Computed values

| compound | system | method | remark | lower bound on the uptake rate on Mo(110) relative to that on Si3N4 at 250 °C, as log10 | upper bound of log_10(r_Mo(110)/r_Si3N4), r = uptake rate, at 250 °C |
|---|---|---|---|---|---|
| adsorbate-free Mo(110) against non-crystalline Si3N4 with 4.3 NH2 and 4.3 NH per square nanometre | initial uptake of MoO2Cl2 after the inhibitor pivalic acid (100 Pa; a full layer wherever it stays), at 10 Pa precursor | transition-state theory on r2SCAN+rVV10 (no better than guessing on published processes) | this method missed its lab check on sticking probabilities; first steps on ideal surfaces, not a film's selectivity; one patch of a glass that a learned potential made; the limits are for a further step that takes 1 s or no time; the slab has a lower form; this approach missed its lab check on selectivity; uptake on Si3N4 may be too low | 19.9 | 33.8 |